First-principles data

compound; space group; method; formation enthalpy [eV/atom]
Hf2RhZn; Fm-3m, cubic; HSE06; -0.50